Simulation summary

* YCrO$_{4}$F in C2/m, monoclinic, N substitutional on O (site 1 of 3), on 1 of 16 sublattice sites: PBEsol substitution energy 4.64 eV
* tetragonal strontium hafnate in I4/mcm, tetragonal, In substitutional on Sr, on 1 of 8 sublattice sites: HSE06 (remark: doubtful: it includes the strain energy of another functional's geometry) substitution energy 5.65 eV
* TaW6Mo in P4/mmm, Hf substituting for Ta, 1 in 4: LDA (remark: doubtful: it includes the strain energy of another functional's geometry) substitution energy 0.17 eV
* ScTiAl$_{6}$ intermetallic in P4/mmm, tetragonal, Cd substitutional on Al (next to 8 Al, 2 Sc and 2 Ti), on 1 of 24 sublattice sites: r2SCAN substitution energy 0.49 eV
* TaZnAl$_{2}$ intermetallic in P4/mmm, tetragonal, Mo substitutional on Ta, on 1 of 8 sublattice sites: OFR2 (remark: doubtful: it includes the strain energy of another functional's geometry) substitution energy 0.36 eV
* InGa$_{3}$P$_{3}$As in Cm, monoclinic, Sb substitutional on P (site 2 of 4), on 1 of 12 sublattice sites: r2SCAN substitution energy 0.87 eV
* strontium lutetium copper selenide SrLuCuSe$_{3}$ in Cmcm, orthorhombic, Te substitutional on Se (5-fold site), on 1 of 18 sublattice sites: PBEsol substitution energy 0.83 eV
* Co$_{5}$Ag$_{3}$ intermetallic in P1, triclinic, Cd substitutional on Ag (next to 6 Ag and 6 Co), on 1 of 12 sublattice sites: r2SCAN (remark: doubtful: it includes the strain energy of another functional's geometry) substitution energy -0.19 eV